Task: estimate the rev-vdW-DF2 result for Si_ad on W(110).
Answer: shortest adsorbate-to-substrate Si–W bond distance 2.45 angstrom